Computed values

MoZrCN (R3m, #160); GGA-PBE; ΔHf: -0.74 eV/atom
WTiSi4 (F222, #22); r²SCAN (remark: doubtful: it includes the strain energy of another functional's geometry); ΔHf: -0.38 eV/atom
AlTaTiC (P63mc, #186); PET-MAD-S 1.6 (machine-learned potential); ΔHf: -0.75 eV/atom
AlGa5Sb6 (Cm, #8); rSCAN (remark: doubtful: it includes the strain energy of another functional's geometry); ΔHf: -0.24 eV/atom